Simulation summary

Task: estimate the r2SCAN with HSE06 band edges result for the point defect La_Ba in BaAg2PdF6 (space group C2/m) (optimal growth conditions for forming the defect) (remark: further charges may be stable).
Answer: E_form (EF at midgap) 1.46 eV

Task: estimate the r2SCAN + SOC result for VFe14Ge (space group Cmmm).
Answer: magnetic anisotropy constant K 0.26 MJ/m³, magnetic anisotropy ΔE 0.021 meV per magnetic atom, μ₀H_a 0.31 T, dimensionless magnetic hardness (κ) 0.28 and theoretical maximum energy product 439 kJ/m³

Task: estimate the r2SCAN result for Ca2NiIrN2 (space group P4_2/mnm).
Answer: visible light transmittance of a 10 nm film 47 %

Task: estimate the r2SCAN+rVV10 result for Tl3Ce2VSe6 (space group C2/m).
Answer: occupation n_4f per Ce atom 1.1 and centre of gravity of the occupied Ce 4f states with respect to the Fermi energy -0.40 eV

Task: estimate the r2SCAN result for La4GeBi2 (space group I-42d).
Answer: Curie–Weiss θ 215 K

Task: estimate the r2SCAN result for a neutral Zn vacancy in petedunnite (CaZnSi2O6) (space group C2/c) (Zn-rich).
Answer: formation energy before relaxation 8.14 eV

Q: What does r2SCAN+rVV10 give for monolayer SnS on 1T-TaS2?
A: The vacuum-level shift ΔE_vac upon sheet adsorption is -0.569 eV.

Q: What does G0W0 from r2SCAN give for HoCoO3 (space group Pnma) (geometry optimized at the r²SCAN+U level) (remark: 4f levels left out)?
A: The theoretical energy gap is 1.8 eV.

Q: What does r2SCAN + SOC give for MnPd5Au2 (space group I4/mmm)?
A: The μ_orb of Mn (spins ∥ c) is 0.013 Bohr magnetons and the orbital magnetic moment of manganese with spins along [110] is 0.019 Bohr magnetons.

Task: estimate the HSE06 result for Cr on Mg's site in amorphous MgAl2O4 (remark: this method missed its lab check; a learned potential made the glass; often inside a band).
Answer: site-to-site standard deviation of the vertical transition level (+1 → +2) relative to the valence band maximum 0.29 eV

Task: estimate the r2SCAN result for Ca3PuN4 (space group C2/m).
Answer: occupation n_6d per Pu atom 2.0, occupied Pu 6d band center relative to the valence band maximum -3.17 eV, occupation n_5f per Pu atom 5.1, occupied Pu 5f band center relative to the valence band maximum -1.70 eV, occupation n_2p per N atom 4.2 and occupied N 2p band center relative to the valence band maximum -2.37 eV

Q: What does r2SCAN+rVV10 give for Bi(0001) on ZrN(001) (rock salt structure) (remark: the work of adhesion missed its lab check)?
A: The interface spacing is 2.89 angstrom.

Task: estimate the r2SCAN result for the 197Au Mössbauer spectrum of VPd2Au (space group Cmcm).
Answer: Au quadrupole splitting 0.84 mm/s, Vzz(Au) 7.62 ×10²¹ V/m² and asymmetry parameter of the electric field gradient at Au 0.46

Q: What does r2SCAN give for 197Au Mössbauer spectroscopy of Sr2Rh4AuSn3 (space group P-4m2)?
A: The Au quadrupole splitting is 0.08 mm/s, the Vzz(Au) is 0.76 ×10²¹ V/m² and the asymmetry parameter of the electric field gradient at Au is 0.00.

Q: What does r2SCAN give for amorphous Sr0.9Hf0.1O1.1 on Ge (remark: a learned potential made the glass; this method failed its lab check)?
A: The ρ (insulator) is 4.689 g/cm³ and the high-frequency dielectric constant of the insulator is 3.300.

Task: estimate the r2SCAN + SOC result for Ti3Co2Pt (space group P4/mmm).
Answer: orbital magnetic moment of platinum with spins along [110] 0.010 Bohr magnetons

Task: estimate the r2SCAN+rVV10 result for the 193Ir Mössbauer spectrum of KAg2IrCl6 (space group R-3).
Answer: Ir quadrupole splitting 0.07 mm/s, Vzz(Ir) 0.43 ×10²¹ V/m² and asymmetry parameter of the electric field gradient at Ir 0.00

Q: What does r2SCAN+U+rVV10 give for RbMnH2Cl8 (space group P-1)?
A: The me* is 1.70 mₑ.

Task: estimate the r2SCAN+rVV10 result for SrAu2SiTe4 (space group I222).
Answer: single-crystal elastic constant C33 27.3 GPa

Q: What does r2SCAN give for V2RhIr (space group P4/mmm)?
A: The Vzz(Ir) is 10.5 ×10²¹ V/m², the asymmetry parameter of the electric field gradient at Ir is 0.26, the magnitude of the Ir quadrupole coupling constant is 207 MHz and the highest-frequency Ir NQR line is 105 MHz.

Q: What does r2SCAN + SOC give for Na3As (space group P63/mmc) (remark: The undoped crystal's own electrons and holes change the coefficient by 10 μV/K or more up to 10¹⁸ per cm³ at 600 K and up to 10¹⁹ at 900 K, and the second set's often at heavier doping and lower temperature too. Those values, of which some even have their sign reversed, hang on the gap, and on giving electrons and holes the same relaxation time. r2SCAN usually makes a gap too narrow. HSE06 gives these bands a gap of 0.66 eV)?
A: The conductivity-to-relaxation-time ratio (undoped, a direction, 300 K) is 1.4e-05 ×10¹⁸ per Ω m s and the intrinsic electrical conductivity in the c direction divided by the relaxation time at 300 K is 1.2e-05 ×10¹⁸ per Ω m s.

Q: What does HSE06 + SOC give for CaCuScSe3 (space group P2_1/m)?
A: The intrinsic Seebeck coefficient along the direction of highest electrical conductivity at 900 K is 7 μV K⁻¹.

Task: estimate the r2SCAN result for Rh2PtCu (space group I-4m2).
Answer: Vzz(Pt) 1.97 ×10²¹ V/m² and asymmetry parameter of the electric field gradient at Pt 0.00

Task: estimate the r2SCAN + SOC result for MnIrP (space group Pnma).
Answer: orbital magnetic moment of manganese with spins along the b axis 0.032 Bohr magnetons, orbital magnetic moment of iridium with spins along the b axis 0.024 Bohr magnetons, orbital magnetic moment of phosphorus with spins along the b axis 0.000 Bohr magnetons, orbital moment μL of Mn for spins parallel to the a axis 0.026 Bohr magnetons, orbital moment μL of Ir for spins parallel to the a axis 0.026 Bohr magnetons and orbital moment μL of P for spins parallel to the a axis 0.002 Bohr magnetons